DFT results

r2SCAN meta-GGA gives Sr2Pd2Ag3 (C2/m) a colour parameter L* of 75, an a* value of 3, a CIELAB yellow-blue coordinate b* of 5 and a CIELAB chroma C* of 6. r2SCAN+SOC gives alpha-thallium tellurite a r²SCAN bandgap including SOC of 1.90 eV. r2SCAN meta-GGA predicts that tetragonal Rb₂PaNpO₆ (P4/mmm, No. 123) has an electron effective mass of 7.50 m_e. r2SCAN+SOC gives monoclinic calcium bromide iodide (P2₁/m, No. 11) a r²SCAN bandgap including SOC of 3.91 eV. r2SCAN meta-GGA predicts that triclinic In(SeO₃)(OH) (P1̄, No. 2) has a band gap E_g neglecting spin-orbit coupling (r2SCAN) of 4.24 eV. r2SCAN meta-GGA gives rhombohedral MnV₃Se₆ (R3, No. 146) an unscreened plasma frequency of 0.39 eV, an RMS Fermi velocity of 1.22 ×10⁵ m/s, a product of electrical resistivity ρ and carrier mean free path λ of 487 ×10⁻¹⁶ Ω m², an ω_p,min of 0.28 eV, a largest principal value of ω_p of 0.44 eV and a ρ × λ (best axis) of 399 ×10⁻¹⁶ Ω m². r2SCAN+rVV10 predicts that orthorhombic C₆H₇BrO₃ (P2₁2₁2₁, No. 19) has a mean net atomic charge of C from Bader analysis of 0.29 e, a mean net atomic charge of H from Bader analysis of 0.24 e, a mean net atomic charge of O from Bader analysis of -1.12 e and a mean net atomic charge of Br from Bader analysis of -0.08 e. HSE06 hybrid DFT predicts that Ruddlesden–Popper Ca₃Mn₂O₇ (Cmc2₁, No. 36) has a maximum absolute local magnetic moment on Mn (atomic-sphere integration) of 2.55 Bohr magnetons. r2SCAN meta-GGA predicts that orthorhombic La₃RhPd₂ (Cmmm, No. 65) has a mean net atomic charge of La from Bader analysis of 1.37 e, a mean net atomic charge of Rh from Bader analysis of -1.49 e and a mean net atomic charge of Pd from Bader analysis of -1.31 e. r2SCAN meta-GGA predicts that rhombohedral CaZr₃Rh₄ (R3̄m, No. 166) has a reflectance dip wavelength of 440 nm and a reflectance at the dip of 38 %. r2SCAN meta-GGA predicts that orthorhombic TaVSi (Pnma, No. 62) has a stiffness coefficient c44 of 155 GPa, a stiffness coefficient c55 of 123 GPa and a stiffness coefficient c66 of 186 GPa. r2SCAN meta-GGA predicts that orthorhombic CaY₂Mg₂ (Cmcm, No. 63) has a net magnetic moment μ of 0.00 μ_B/atom. r2SCAN+rVV10 predicts that Na3La2NpTe6 (C2/m) has an electric field gradient V_zz at La of 1.49 ×10²¹ V/m², an EFG asymmetry (La) of 0.10, an abs(C_Q) for La of 7.44 MHz and a frequency of the uppermost La NQR line of 1.59 MHz. r2SCAN+SOC gives triclinic C₁₄H₁₇N₃O₅ (P1̄, No. 2) a r²SCAN bandgap including SOC of 3.01 eV. r2SCAN meta-GGA predicts that orthorhombic Ba₆Ga₂Sb (Immm, No. 71) has a net magnetic moment μ of 0.00 μ_B/atom. r2SCAN+rVV10 gives triclinic Rb₂AgPSe₄ (P1̄, No. 2) an electric field gradient V_zz at Ag of 8.47 ×10²¹ V/m², an EFG asymmetry (Ag) of 0.48, an electric field gradient V_zz at P of -0.88 ×10²¹ V/m² and an EFG asymmetry (P) of 0.66. r2SCAN+SOC gives LiBiSeS (R3m) a magnitude of the valence-band spin splitting of 31 meV, a linear spin-splitting coefficient for holes of 0.29 eV Å, a conduction-band spin splitting of 0.00 meV and a spin-splitting strength α in the conduction band of 0.08 eV Å. r2SCAN+rVV10 gives monoclinic RuSiON₅H₁₂F₇ (Pc, No. 7) an E_f of -1.35 eV per atom. r2SCAN meta-GGA gives Sn3SbF9 (Pbcm) a stiffness coefficient c44 of 21.6 GPa, a stiffness coefficient c55 of 9.5 GPa and a stiffness coefficient c66 of 10.2 GPa. r2SCAN meta-GGA gives hexagonal ErZnGa (P6₃/mmc, No. 194) an unscreened plasma frequency of 4.02 eV, an RMS Fermi velocity of 5.77 ×10⁵ m/s, a product of electrical resistivity ρ and carrier mean free path λ of 19.9 ×10⁻¹⁶ Ω m², an ω_p,min of 2.59 eV, a largest principal value of ω_p of 4.57 eV and a ρ × λ (best axis) of 16.4 ×10⁻¹⁶ Ω m². r2SCAN+rVV10 predicts that RbKBa2Br6 (R3) has an electric field gradient V_zz at Rb of 2.01 ×10²¹ V/m², an EFG asymmetry (Rb) of 0.00, an abs(C_Q) for Rb of 6.49 MHz, a frequency of the uppermost Rb NQR line of 3.25 MHz, an electric field gradient V_zz at K of 0.56 ×10²¹ V/m² and an EFG asymmetry (K) of 0.00. r2SCAN meta-GGA predicts that Hf2ZrTiN (P4/mmm) has an interband part of Im ε(ω) at a photon energy of 3 eV of 16 and an interband part of Im ε(ω) at a photon energy of 5 eV of 9.2. r2SCAN meta-GGA gives orthorhombic La₂IrAgZn₄ (Amm2, No. 38) a minimum Zn–Zn interatomic distance of 2.64 angstrom, a shortest Ir–Zn distance of 2.68 angstrom, a shortest Ag–Zn distance of 2.71 angstrom, a shortest La–Ir distance of 2.78 angstrom and a shortest La–Ag distance of 2.92 angstrom. r2SCAN meta-GGA gives hexagonal LiCaOCl (P6₃mc, No. 186) an average Bader volume of Li of 3.4 Å3, an average Bader volume of Ca of 13.1 Å3, an average Bader volume of O of 20.7 Å3 and an average Bader volume of Cl of 31.4 Å3.